Simulation summary

cubic BAs in F-43m, Mo at an interstitial site (Mo_{i}), charge q = 0, n_def = 1×10²⁰ cm⁻³ by r2SCAN + T-matrix and Boltzmann transport (remark: this method missed its lab check) → lattice thermal conductivity at 300 K with a boundary scattering length of 20 nm 13.5 W/m-K, lattice thermal conductivity at 300 K with a boundary scattering length of 100 nm 25.9 W/m-K, lattice thermal conductivity at 300 K with a boundary scattering length of 1000 nm 40.8 W/m-K